First-principles data

With VASP (PBE), we obtain for the type-B CoSi₂/Si interface at a doping concentration of 3 × 10²⁰ cm⁻³ an energy depth of E_F within the slab's own electronic bands of 0.00 eV and a log10 of the p-type specific contact resistivity of -8.97 Ω cm².